Computed values

a-InGaZnO4 (low density, 5.24 g/cc), O atom (bonded to 2 In and 1 Zn; 3.38 Å from the defect) at interstitial H (charge -1; as H on metal; nearest metals Zn at 1.7 Å, Zn at 1.8 Å, Zn at 3.5 Å, Ga at 3.6 Å and In at 3.7 Å)
functional: DFT-r2SCAN
remark: not checked against measurements; a learned potential made the glass; usually not the lowest form at this charge; includes a lasting rearrangement of the glass; without the cell's charged background, about 0.2 eV higher per unit of positive charge; with the core hole its sign may differ
initial-state contribution to the O 1s binding energy shift from the average over O atoms in the defect-free film: -0.71 eV
defect-induced initial-state shift in the O 1s binding energy of the same atom: -0.39 eV